Calculated properties

Formula & Method & Reactant Sn-H distance to the leaving group [Å] & Σ(Wiberg-Mayer bond orders) to the leaving ligand & Compliance-based force constant of the bond that breaks [N/m] & Q$_{Bader}$(L), L = leaving ligand, reactant geometry [e] & Electronic dissociation energy to unrelaxed fragments [kJ mol⁻¹] \\
\hline
the gas-phase reaction SnHCl3 → SnCl3 + H & PBE0-D3(BJ) & 1.694 & 0.86 & 234 & -0.26 & 291 \\
gas-phase reaction SnH3(OiPr) → SnH2(OiPr) + H & PBE0-D3(BJ) & 1.712 & 0.92 & 217 & -0.35 & 317 \\